First-principles data

Li_Ru in a-Ru80P20 (mean over sites) was studied in DFT-r2SCAN (remark: this method missed its lab check; a learned potential made the glass; only 2 sites gave a value; sites were chosen for an easy hop of the host's atom), where its activation energy of the vacancy hop relative to Ru's own (barrier difference less binding) equals -0.84 eV.
Within DFT-r2SCAN, Hf on Ru's site in amorphous Ru80P20 (mean over sites) (remark: this method missed its lab check; a learned potential made the glass; other atoms move most in some hops; some hops end in hardly any well; sites were chosen for an easy hop of the host's atom) is found to have an activation energy of the vacancy hop relative to Ru's own (barrier difference less binding) of -0.86 eV.